formula  system  theory  result
intermediate of the gas-phase reaction MoOF4 + HOSiH2OSiH2OH → MoO(OSiH2OSiH2OH)F3 + HF  singlet, whose only reacting bonds are the old H-O and the new H-F, off the path; path: proton relay through the neighboring OH; second reactant: a molecular model of a pair of neighbouring silanols; surface modeled: silica  ωB97X-D3(BJ)  scissile Mo–F bond distance 3.79 Å; MBO of the Mo–F bond that breaks in the reaction 0.00; H-O distance (shorter bond that the reaction breaks) 0.98 Å; H-O Mayer bond order (shorter bond that the reaction breaks) 0.87; H-O distance (longer bond that the reaction breaks) 4.65 Å; H-O Mayer bond order (longer bond that the reaction breaks) 0.00
the gas-phase reaction MoOF4 + Si(NH2)4 → MoO(NHSi(NH2)3)F3 + HF  second reactant: a molecular model of an amino group; surface modeled: silicon nitride  ωB97X-D3(BJ)  reacting Mo-F bond length in reactant 1 1.84 Å; Mo–F Mayer bond order in the first reactant (reacting bond) 0.90; Hirshfeld charge q_Mo in reactant 1 1.13 e; H–N interatomic distance for the bond undergoing reaction in the second reactant 1.01 Å; Mayer bond order of the reacting H-N bond in the second reactant 0.95
the gas-phase abstraction MoF6 + CH3 → MoF5 + CH3F  -  ωB97X-D3(BJ)  reacting Mo-F bond length in reactant 1 1.82 Å; Mo–F Mayer bond order in the first reactant (reacting bond) 0.97; Hirshfeld charge q_Mo in reactant 1 1.15 e
the gas-phase reaction MoOF4 + cyclo[CH2SiH2CH2SiH2] → MoO(CH2SiH2CH2SiH2F)F3  second reactant: a molecular model of a carbosilane ring of two Si; surface modeled: a low-k organosilicate  ωB97X-D3(BJ)  Mo···F distance for the cleaved bond in the product 4.26 Å; Mo-F Mayer BO (cleaved bond, product) 0.00; r(Mo–C) for the bond formed in the product 2.09 Å; Mayer bond order of the new Mo-C bond in the product 1.06; r(Si–F) for the bond formed in the product 1.61 Å; Mayer bond order of the new Si-F bond in the product 1.03
transition structure for formation of Mo(C2H5)F5 and Al(C2H5)2F via gas-phase ligand exchange of MoF6 with Al(C2H5)3  singlet PES  ωB97X-D3(BJ)  length of the breaking Mo–F bond 1.93 Å; Mayer bond order for the Mo-F bond being cleaved 0.61; length of the breaking Al–C bond 1.99 Å; Mayer bond order for the Al-C bond being cleaved 0.93; distance between the Mo and C atoms of the bond being made 3.43 Å; Mayer bond index for the forming Mo-C bond 0.14
post-reaction complex of the ligand exchange MoF6 + AlH(CH3)2 → MoHF5 + Al(CH3)2F in the gas phase  spin multiplicity 1  ωB97X-D3(BJ)  scissile Mo–F bond distance 4.41 Å; MBO of the Mo–F bond that breaks in the reaction 0.00; scissile Al–H bond distance 3.88 Å; MBO of the Al–H bond that breaks in the reaction 0.00; Mo-H bond distance (bond that forms during the reaction) 1.63 Å; Mayer bond order of the new Mo–H bond made by the reaction 0.87
gas-phase reaction MoOF4 + C6H5OH → MoO(OC6H5)F3 + HF  second reactant: a molecular model of a phenolic hydroxyl; surface modeled: an oxidised carbon mask, or a resist  ωB97X-D3(BJ)  reacting Mo-F bond length in reactant 1 1.84 Å; Mo–F Mayer bond order in the first reactant (reacting bond) 0.90; Hirshfeld charge q_Mo in reactant 1 1.13 e; H–O interatomic distance for the bond undergoing reaction in the second reactant 0.96 Å; Mayer bond order of the reacting H-O bond in the second reactant 0.96
post-reaction complex of the ligand exchange MoOF4 + AlI3 → MoOF3I + AlFI2 in the gas phase  spin multiplicity 1  ωB97X-V  scissile Mo–F bond distance 2.26 Å; MBO of the Mo–F bond that breaks in the reaction 0.29; scissile Al–I bond distance 5.06 Å; MBO of the Al–I bond that breaks in the reaction 0.00; Mo-I bond distance (bond that forms during the reaction) 2.57 Å; Mayer bond order of the new Mo–I bond made by the reaction 1.35
gas-phase reaction MoOF4 + Si(OH)(CH3)(OSiH3)2 → MoO(OSi(CH3)(OSiH3)2)F3 + HF  second reactant: a molecular model of a silanol beside a methyl; surface modeled: a low-k organosilicate  ωB97X-D3(BJ)  reacting Mo-F bond length in reactant 1 1.84 Å; Mo–F Mayer bond order in the first reactant (reacting bond) 0.90; Hirshfeld charge q_Mo in reactant 1 1.13 e; H–O interatomic distance for the bond undergoing reaction in the second reactant 0.96 Å; Mayer bond order of the reacting H-O bond in the second reactant 0.93
post-reaction complex of the silylation MoO2F2 + SiHCl3 → MoO2(SiCl3)F + HF in the gas phase  spin multiplicity 1  ωB97X-D3(BJ)  scissile Mo–F bond distance 2.46 Å; MBO of the Mo–F bond that breaks in the reaction 0.19; scissile H–Si bond distance 2.78 Å; MBO of the H–Si bond that breaks in the reaction 0.00; Mo-Si bond distance (bond that forms during the reaction) 2.55 Å; Mayer bond order of the new Mo–Si bond made by the reaction 0.90
reactant adduct in the vapor-phase ligand-exchange step MoOF4 + SiH(CH3)3 → MoH(O)F3 + SiF(CH3)3  spin multiplicity 1  ωB97X-D3(BJ)  scissile Mo–F bond distance 1.85 Å; MBO of the Mo–F bond that breaks in the reaction 0.86; scissile Si–H bond distance 1.51 Å; MBO of the Si–H bond that breaks in the reaction 0.72; Mo-H bond distance (bond that forms during the reaction) 2.21 Å; Mayer bond order of the new Mo–H bond made by the reaction 0.20
intermediate species in the vapor-phase ligand exchange of MoOF4 with Al(CH3)2Cl producing MoOClF3 and Al(CH3)2F  S = 0, new bonds formed and old bonds not yet broken  ωB97X-D3(BJ)  scissile Mo–F bond distance 2.20 Å; MBO of the Mo–F bond that breaks in the reaction 0.30; scissile Al–Cl bond distance 2.39 Å; MBO of the Al–Cl bond that breaks in the reaction 0.43; Mo-Cl bond distance (bond that forms during the reaction) 2.43 Å; Mayer bond order of the new Mo–Cl bond made by the reaction 0.77
gaseous MoFCl5  -  PBE0-D3(BJ)  Mo-L bond length (L bound through F) 1.845 Å; shortest Mo-Cl distance, centre to ligand 2.260 Å; r_max(Mo–Cl), central atom to ligand 2.274 Å; q(Mo) of the central atom, IAO 1.45 e; central-atom Mo charge from Bader charge analysis 2.50 e
the reactant complex of the gas-phase ligand exchange MoO2F2 + Al(CH3)2Cl → MoO2ClF + Al(CH3)2F  singlet  ωB97X-D3(BJ)  scissile Mo–F bond distance 1.85 Å; MBO of the Mo–F bond that breaks in the reaction 0.86; scissile Al–Cl bond distance 2.32 Å; MBO of the Al–Cl bond that breaks in the reaction 0.53; Mo-Cl bond distance (bond that forms during the reaction) 2.52 Å; Mayer bond order of the new Mo–Cl bond made by the reaction 0.66
transition structure for formation of MoH(O)2F and SiHCl2F via gas-phase ligand exchange of MoO2F2 with SiH2Cl2  singlet PES  ωB97X-D3(BJ)  length of the breaking Mo–F bond 2.09 Å; Mayer bond order for the Mo-F bond being cleaved 0.34; length of the breaking Si–H bond 1.59 Å; Mayer bond order for the Si-H bond being cleaved 0.57; distance between the Mo and H atoms of the bond being made 1.90 Å; Mayer bond index for the forming Mo-H bond 0.36
metathesis reaction MoF6 + SiCl4 → MoClF5 + SiCl3F in the gas phase  -  ωB97X-D3(BJ)  reacting Mo-F bond length in reactant 1 1.82 Å; Mo–F Mayer bond order in the first reactant (reacting bond) 0.97; Hirshfeld charge q_Mo in reactant 1 1.15 e; Si–Cl interatomic distance for the bond undergoing reaction in the second reactant 2.02 Å; Mayer bond order of the reacting Si-Cl bond in the second reactant 1.25; q_Hirshfeld(Si) in reactant 2 0.34 e